Simulation summary

crystal	space group	system	method	result
anatase TiO2	I41/amd	-3% biaxial strain in the (100) plane	PBEsol	lowest optical phonon at the zone centre (negative if imaginary) 61.71 cm⁻¹
RhRu5	C2/m, #12	-	r2SCAN	lattice constant a 13.93 Å; lattice constant b 2.680 Å; lattice constant c 4.645 Å; density 12.35 g/cm³; mean distance to the nearest neighbour 2.651 Å; β of the conventional cell 109.5 °